Compound	Symmetry	Case	Method	Remark	Result
orthorhombic FeRhPt4	Amm2	-	r²SCAN	-	magnetic moment 1.03 μB/atom
hexagonal MgHCl	P63/mmc	biaxially strained by +1.5% in the (11-20) plane	LDA	-	calculated smallest direct gap 2.542 eV
orthorhombic TaCr2Co5	Cmmm	-	SevenNet-0 (machine-learned potential)	without LO-TO splitting	highest zone-center phonon 239 cm-1
BaZnBiSb	I4/mmm	-	PBEsol	-	bulk modulus 40 GPa
RuPtNi2Ge2	P4mm	-	r2SCAN+rVV10	-	density of states within about 0.2 eV of the Fermi level 0.782 states/eV per atom; spin polarisation near the Fermi level -48.23 %; largest spin moment on one atom 0.872 μB
rhombohedral MgHf2N	R3m	-	MACE-MPA-0 (machine-learned potential)	without LO-TO splitting	highest zone-center phonon 409 cm-1
monoclinic TiPdZn6	C2/m	-	r²SCAN	-	formation energy -0.19 eV/atom
tetragonal CClSb	I4mm	-	PBEsol+D3(BJ)	-	electron effective mass 1.22 m_e
D019 Fe3Ga	-	magnetic ordering: UUD	HSE06	-	magnetic moment 0.65 μB/atom
tetragonal Cu5Ir	P4/mmm	-	WC	-	density of states within about 0.2 eV of the Fermi level 0.648 states/eV per atom
monoclinic FrK2AgAu2Bi2	C2/m	-	TASK	-	hole mass (harmonic mean over directions) 0.439 m_e; median energy of the optical transitions 3.624 eV
tetragonal Fe5Pt4Ni	P4/mmm	-	WC	-	density of states within about 0.2 eV of the Fermi level 0.738 states/eV per atom; spin polarisation near the Fermi level -45.34 %; largest spin moment on one atom 2.892 μB
tetragonal Pt2Pd3	I4/mmm	-	PBEsol	-	lattice constant a 2.754 Å; lattice constant c 19.38 Å; density 16.03 g/cm³; mean distance to the nearest neighbour 2.746 Å
IrPt4Ni3	I4/mmm	-	WC	-	magnetic moment 0.27 μB/atom
rhombohedral Sn3Si4Ge7	R3m	R3m atomic arrangement with 43% mixed pairs	PBEsol	-	volume 24.2 Å³/atom
tetragonal NaClF	I4/mmm	biaxially strained by +1.6% in the (110) plane	SCAN0	-	calculated smallest direct gap 4.750 eV